DFT results

In-Ga-O in the amorphous phase (In:Ga at. ratio 1:5), O atom (bonded to 1 In and 2 Ga; 3.23 Å from the defect) at an O vacancy (charge 0; the missing O was bonded to 2 In and 2 Ga; nearest metals Ga at 1.0 Å, Ga at 2.2 Å, In at 2.2 Å, In at 2.8 Å and Ga at 3.2 Å) / DFT (r2SCAN) (remark: such values missed their lab check; a learned potential made the glass) / NQCC C_Q for ¹⁷O 5.71 MHz / quadrupolar asymmetry parameter ηQ 0.24
non-crystalline In–Ga–Zn oxide with [In]:[Ga]:[Zn] = 2:3:1, O atom (bonded to 2 In, 1 Ga and 1 Zn; 2.15 Å from the defect) at an O vacancy with one H 6.0 Å away (charge -1; as H on metal; the missing O was bonded to 1 In and 2 Ga; the metals nearest to the vacant site are In at 2.0 Å, Zn at 2.3 Å, Ga at 2.5 Å, Ga at 3.0 Å and In at 3.1 Å) / DFT (r2SCAN) (remark: such values missed their lab check; a learned potential made the glass; it may ionize in a larger cell; metals trap two of the electrons, and in HSE06 such forms are almost never as stable as charge +1) / NQCC C_Q for ¹⁷O 3.50 MHz / quadrupolar asymmetry parameter ηQ 0.27
In-Ga-O in the amorphous phase (In:Ga at. ratio 1:1), O atom (bonded to 2 In and 1 Ga; 2.48 Å from the defect) at an O vacancy holding one H (charge -1; as H on metal; the missing O was bonded to 3 In and 1 Ga; nearest metals In at 1.6 Å, Ga at 1.7 Å, In at 2.4 Å, In at 2.4 Å and Ga at 3.6 Å) / LAK on r2SCAN geometries (remark: such values missed their lab check; a learned potential made the glass; metals trap two of the electrons, and in HSE06 such forms are almost never as stable as charge +1) / NQCC C_Q for ¹⁷O 5.19 MHz
non-crystalline In–Ga–Zn oxide with [In]:[Ga]:[Zn] = 1:4:1, O atom (bonded to 2 Ga and 1 Zn; 3.99 Å from the defect) at interstitial H (charge -1; as a hydroxyl; nearest metals Ga at 2.3 Å, Ga at 2.5 Å, Ga at 2.5 Å, Ga at 2.6 Å and Ga at 2.7 Å) / DFT (r2SCAN) (remark: such values missed their lab check; a learned potential made the glass; it may ionize in a larger cell; metals trap two of the electrons, and in HSE06 such forms are almost never as stable as charge +1) / NQCC C_Q for ¹⁷O 4.71 MHz / quadrupolar asymmetry parameter ηQ 0.32